Q: What does DFT-r2SCAN give for CInTaTi (P-3m1, #164)?
A: The Drude plasma energy ħΩ_p is 2.87 eV, the √⟨v_F²⟩ is 4.04 ×10⁵ m/s, the bulk resistivity × electron mean free path is 25.5 ×10⁻¹⁶ Ω m², the lowest free-carrier plasma energy is 1.29 eV, the Drude plasma energy (maximum over directions) is 3.39 eV and the ρ × λ (best axis) is 18.2 ×10⁻¹⁶ Ω m².

Q: What does r2SCAN shifted to the HSE06 gap give for F6IrRu (R-3, #148)?
A: The refractive index extrapolated to infinite wavelength is 2.10, the ε∞ is 4.42, the real refractive index (589 nm) is 2.34, the static electronic birefringence is 0.057, the birefringence at a wavelength of 589 nm is 0.076 and the photon energy hν at the 1 per micron onset of direct absorption is 2.49 eV.